{"formula": "Co2Pd", "sg": "Immm", "case": "neutral Pd vacancy defect (VPd), 27-atom cell, Co-rich", "xc": "PBEsol", "E_form [eV]": 2.24}
{"formula": "Mg3ZnS3O", "sg": "Amm2", "case": "neutral Mg vacancy defect (VMg) (next to 2 O), 32-atom cell, from the pure elements", "xc": "PBEsol", "E_form [eV]": 5.21}
{"formula": "Ge3Si2C3", "sg": "P3m1", "case": "neutral C vacancy defect (VC) (site 1 of 3), 32-atom cell, from the pure elements", "xc": "MACE-MPA-0 (machine-learned potential)", "E_form [eV]": 0.66}
{"formula": "Ge", "sg": "R-3m", "case": "neutral interstitial H (H(i)), under +2% of biaxial strain in the (111) plane, 32-atom cell, from the pure elements", "xc": "PET-MAD-S 1.6 (machine-learned potential)", "E_form [eV]": 0.95}